With r2SCAN+rVV10, we obtain for K3TeSe2Cl (Amm2) a change of the mean refractive index with pressure of 48.29 10⁻³ per GPa, a largest stress-optic coefficient of 74.2 per TPa, a largest acousto-optic figure of merit for longitudinal sound of 116.33 10⁻¹⁵ s³/kg and a largest Brillouin figure n⁷p²/ρv of 2243.4 10⁻⁹ m² s/kg. Calculations on BaAl2Sb2O7 (R32) with r2SCAN+rVV10 yield a change of the mean refractive index with pressure of 10.02 10⁻³ per GPa, a largest stress-optic coefficient of 11.8 per TPa, a largest acousto-optic figure of merit for longitudinal sound of 6.61 10⁻¹⁵ s³/kg and a largest Brillouin figure n⁷p²/ρv of 218.9 10⁻⁹ m² s/kg.